Computed values

clean Si(100)-p(2×2) with buckled dimers, Cl atom (bonded to Mo) of intact adsorbed MoO2Cl2, adsorption density 0.85 nm⁻²
functional: r2SCAN ΔSCF on r2SCAN+rVV10 geometries
remark: its lab check passed, but had no case like this; at best metastable, as a reacted form is lower; less sure, as electrons probably drifted into a level that the hole pulls down
binding energy E$_b$ of the chlorine 2p3/2 level with respect to the vacuum level of the surface without adsorbates (calibrated to one measured line): 204.00 eV

bare monoclinic-phase HfO$_2$ (001) substrate, Cl atom (bonded to Ta, and to Hf of the surface; Cl-Ta 2.41 Å, Cl-surface Hf 2.79 Å) of intact adsorbed TaCl5, adsorption density 0.95 nm⁻²
functional: PBEsol ΔSCF on r2SCAN+rVV10 geometries
remark: its lab check passed, but had no case like this; the surface is metastable, as it has a lower form; at best metastable, as a reacted form is lower
binding energy E$_b$ of the chlorine 2p3/2 level with respect to the vacuum level of the surface without adsorbates (calibrated to one measured line): 205.18 eV

clean TiN(100) surface, Cl atom (bonded to Si, and to Ti of the surface; Cl-Si 2.35 Å, Cl-surface Ti 2.52 Å; one of 2 alike) of intact adsorbed SiMeCl3, adsorption density 0.86 nm⁻²
functional: RPBE ΔSCF on r2SCAN+rVV10 geometries
remark: its lab check passed, but had no case like this; at best metastable, as a reacted form is lower
Cl 2p3/2 binding energy (referenced to the Fermi level, calibrated to one measured line): 199.49 eV

unfunctionalized (0001) face of hexagonal La$_2$O$_3$, Cl atom (in Cl3Si; bonded to Si, and to La of the surface; one of 3 alike) of reacted SiCl4 (split into Cl3Si (on La and O) and Cl (on La)), adsorption density 0.83 nm⁻²
functional: HSE06 ΔSCF on r2SCAN+rVV10 geometries
remark: its lab check passed, but had no case like this; other products may be lower; a little less sure, as it converged slowly
binding energy E$_b$ of the chlorine 2p3/2 level with respect to the vacuum level of the surface without adsorbates (calibrated to one measured line): 205.37 eV

bare (0001) surface of α-Al$_2$O$_3$, Cl atom (in Cl2OW; bonded to W) of reacted WOCl4 (split into Cl2OW (on Al and O) and 2 × Cl (on Al)), adsorption density 0.73 nm⁻²
functional: HSE06 ΔSCF on r2SCAN+rVV10 geometries
remark: its lab check passed, but had no case like this; other products may be lower; less sure, as electrons probably drifted into a level that the hole pulls down
binding energy E$_b$ of the chlorine 2p3/2 level with respect to the vacuum level of the surface without adsorbates (calibrated to one measured line): 204.40 eV

clean β-Ga$_2$O$_3$(010) surface, Cl atom (bonded to 2 Ga of the surface) of reacted ZrCl4 (split into Cl3Zr (on Ga and O) and Cl (on Ga)), adsorption density 0.73 nm⁻²
functional: r2SCAN ΔSCF on r2SCAN+rVV10 geometries
remark: its lab check passed, but had no case like this; the surface is metastable, as it has a lower form; other products may be lower
binding energy E$_b$ of the chlorine 2p3/2 level with respect to the vacuum level of the surface without adsorbates (calibrated to one measured line): 205.65 eV

hydroxylated MgO(111), with 13.1 bridging OH per nm², Cl atom (bonded to Si; accepting 2 H bonds from O; Cl-Si 2.25 Å) of intact adsorbed SiH2Cl2, coverage 1.09 per nm²
functional: PBEsol ΔSCF on r2SCAN+rVV10 geometries
remark: its lab check passed, but had no case like this; at best metastable, as a reacted form is lower; a bond of the surface opens
binding energy E$_b$ of the chlorine 2p3/2 level with respect to the vacuum level of the surface without adsorbates (calibrated to one measured line): 201.64 eV

clean (110) face of TiO$_2$ in the rutile structure, Cl atom (bonded to Ti of the surface) of the adsorbed product of the step TiCl4 → TiCl3* + Cl*, adsorption density 0.87 nm⁻²
functional: r2SCAN ΔSCF on r2SCAN+rVV10 geometries
remark: its lab check passed, but had no case like this; the product may have lower forms
binding energy E$_b$ of the chlorine 2p3/2 level with respect to the vacuum level of the surface without adsorbates (calibrated to one measured line): 203.93 eV

TiN(111)/Hf$_{0.5}$Zr$_{0.5}$O$_2$ (orthorhombic)/TiN(111) + 5.6 O/nm², added Cl atom (bonded to 6 Ti at 2.33 to 2.49 Å; 0.9 Å into the electrode from the electrode's outer plane that the polarization points towards) at Cl on N's site (0.9 Å into the electrode from the electrode's outer plane that the polarization points towards) in a stack
functional: r2SCAN ΔSCF
remark: atoms' shifts narrowly missed their lab check; one small model of the interface; the oxide has a head-to-head domain wall
Cl 2p3/2 BE (vs. E$_F$, calibrated to one measured line): 201.67 eV